Computed values

compound & system & theory & remark & ⁶⁷Zn C_Q [MHz] \\
\hline
amorphous InGaZnO4 of low density (5.24 g/cm³) & Zn atom (bonded to 5 O at 1.99 to 2.29 Å), defect-free, quenched sample 5 & r²SCAN with semicore states & such values missed their lab check; a learned potential made the glass & 19.0 \\